Simulation summary

| Formula | Symmetry | System | Functional | Remark | Result |
|---|---|---|---|---|---|
| beta-SeO2 | Pmc21 | +1.6% biaxial strain in the (001) plane, other dimensions held | HSE06+D3(BJ) | - | calculated band gap 5.15 eV |
| Fe2AsPTe2 | No. 2 | - | MACE-MPA-0 (machine-learned potential) | - | shear modulus (Hill average) 73.83 GPa; Young's modulus (Hill average) 162.8 GPa; highest zone-centre vibration of the computed cell 310.4 cm⁻¹; energy of mixing from FePTe and FeAsTe in the P21/c structure 3.696 meV/atom; Poisson's ratio (Hill average) 0.102; longitudinal speed of sound in a polycrystal 4.671 km/s |
| lutetium disilicide | No. 141 | - | WC | - | density of states within about 0.2 eV of the Fermi level 0.345 states/eV per atom |
| KLuTe2 | R-3m | - | DFT-r2SCAN | - | energy of formation -1.59 eV per atom |
| Y2Ag3 | No. 139 | - | DFT-r2SCAN | without LO-TO splitting | top optical phonon 157 cm⁻¹ |
| D019 MoRh3 | P63/mmc | - | PET-OMAD-S (machine-learned potential) | - | highest zone-centre vibration of the computed cell 236.3 cm⁻¹ |
| WMo8 | No. 139 | (100) plane strained biaxially by +3.6% | EAM (force field) | - | energy relative to the unstrained cell 61.25 meV/atom; mean in-plane stress, positive in tension 16.40 GPa |
| PdSnS4 | C2/m | - | rVV10 | - | volume 21.3 Å³ per atom |
| CuAgAl2S2Se2 | No. 1 | - | DFT-PBEsol | - | energy of formation -0.68 eV per atom |
| TiZrSSe3 | P3m1 | - | DFT (LDA) | - | density of states within about 0.2 eV of the Fermi level 0.179 states/eV per atom |
| Sn3GeS2Se6 | Pm | - | r²SCAN+D3(BJ) | - | density 5.431 g/cm³; mean distance to the nearest neighbour 2.591 Å; lattice constant a 6.455 Å; lattice constant b 3.729 Å; lattice constant c 12.28 Å; β of the conventional cell 90.04 ° |
| BaSrZnMoO6 | F-43m | - | LDA+U | - | mean electronic relative permittivity 5.068; long-wavelength refractive index (mean over directions) 2.251; birefringence (extraordinary less ordinary index) 0.000 |